Co_La in hexagonal La₂O₃ (space group No. 164) (charge +3, spin 5/2, about Cs symmetry, nucleus: La with 7 O at 2.35 to 2.69 Å, 3.97 Å from the atom with the most spin, mean of 2 alike) was studied in PBEsol on HSE06 geometries (remark: hardly checked against measurements for such a metal; a lower, rearranged state exists; not a gapped ground state in this method; the isotropic part lacks core polarization), where its A_iso(¹³⁹La) equals 4.15 MHz and its ¹³⁹La dipolar hyperfine term A_dip (A∥ = A_iso + 2A_dip) equals 1.14 MHz.